1. ZrIrIn5 (P4/mmm, No. 123): DFT (PBEsol) ρ(300 K) 27.7 μΩ·cm
2. Ti2AlC MAX phase (P63/mmc, No. 194): r2SCAN meta-GGA ρ(300 K) 11.2 μΩ·cm [measured: resistivity = 36 μΩ cm (211 MAX phase, 300 K)]
3. TiVC (I41md, No. 109): DFT (PBEsol) ρ(300 K) 56.0 μΩ·cm
4. MgYSc2O (P4/mmm, No. 123): DFT (PBEsol) ρ(300 K) 33.1 μΩ·cm
5. Pt7Ag (Fm-3m, No. 225): r2SCAN meta-GGA ρ(300 K) 11.6 μΩ·cm
6. V2Pd (P4/nmm, No. 129): DFT (PBEsol) ρ(300 K) 22.6 μΩ·cm
7. VP (P63/mmc, No. 194), started as wurtzite: r2SCAN meta-GGA (remark: doubtful: two programs disagree under PBEsol) ρ(300 K) 34.7 μΩ·cm
8. VRu (P4/nmm, No. 129): r2SCAN meta-GGA ρ(300 K) 25.8 μΩ·cm